Calculated properties

Compound  Symmetry  Functional  Result
orthorhombic ordered Cs0.5Rb0.5Na2As0.25P0.75  Fmm2  HSE06  mean distance from P to its 6 nearest neighbours 2.947 Å
monoclinic ordered Sn4BiAs0.5P1.5  Pm  PBEsol  mean distance from P to its 6 nearest neighbours 2.789 Å; mean distance from As to its 6 nearest neighbours 2.857 Å
triclinic ordered Ta0.5Nb0.5As0.25P1.75  P1  r2SCAN  mean distance from P to its 6 nearest neighbours 2.626 Å
monoclinic Pd4BiP (palladium bismuth phosphide)  Cm  r2SCAN  mean distance from P to its 6 nearest neighbours 2.399 Å; mean distance from Bi to its 6 nearest neighbours 2.821 Å
monoclinic Sn6AsP2Se6  C2/m  rev-vdW-DF2  mean distance from P to its 6 nearest neighbours 2.793 Å; mean distance from As to its 6 nearest neighbours 2.844 Å